First-principles data

| compound | space group | system | theory | remark | activation energy for Zr-vacancy-mediated diffusion at equilibrium under Zr-rich conditions, referenced to the most stable site [eV] | N-rich equilibrium activation enthalpy of diffusion via V_Zr, with its most stable site as the zero of energy [eV] |
|---|---|---|---|---|---|---|
| zirconium mononitride | Fm-3m | Sc impurity, element-rich limits at μ<sub>i</sub> = μ<sub>i</sub>(pure element) or where a vacancy formation energy reaches zero, other compounds neglected | RPBE on r²SCAN geometries | the same calculation in r2SCAN missed its lab check | 6.10 | 4.13 |